Formula; Space group; Case; Functional; Calculated minimum direct band gap [eV]; measured
CuAu-ordered Ga0.5Al0.5N; -; -; HSE06; 4.130; -
SnMgO2; -; freestanding sheet, +3% uniaxial strain along the shortest lattice vector; optB88-vdW; 2.980; -
MgCd5S6; P3m1, No. 156; with the lattice vectors of MgCd5Se6; PBE+D3(BJ); 1.090; -
rhombohedral BTO; R3m, No. 160; +1% (0001) biaxial strain; AM05; 2.897; unstrained BaTiO3 (tetragonal, P4mm): smallest direct gap 3.13 eV (single crystal, 298 K, from k^2 extrapolation, optical absorption edge)
MoSTe; P-3m1, No. 164; -0.8% (0001) biaxial strain; GW (G₀W₀@LDA); 1.655; -
Sc2InN3; P-3m1, No. 164; +2.4% (0001) biaxial strain; HSE03; 3.207; -
TaNbO5; P2_1/m, No. 11; -; PBE0@PBE; 4.660; -
Sn2SSe; Pmn21; -; HSEsol; 1.223; -
AlB2N2P; P3m1; -; PBE0; 3.156; -
ordered InSe0.75S0.25; -; freestanding sheet, biaxially strained in plane by +1.6%; PW91; 1.371; -
perovskite calcium titanium oxide; Pnma, No. 62; -; PBEsol; 2.430; smallest direct gap 3.5 eV (orthorhombic perovskite, Gamma-Gamma, approximate)
calcium nitride hydride; P-3m1, No. 164; -; GW (G₀W₀@PBEsol); 2.635; -
Si3Ge3N8; P-6; -; HSE06@PBE; 4.803; -
CsPt2Se3; R-3m, No. 166; at 6 GPa; PBE; 0.797; -
ordered AgInS0.5Se1.5; C2, No. 5; ε = -2.25% along [100], all other strain components zero; PBE; 0.170; -
PbAl2TiO6; P4/mmm, No. 123; with the lattice vectors of PbAl2HfO6; SCAN; 1.088; -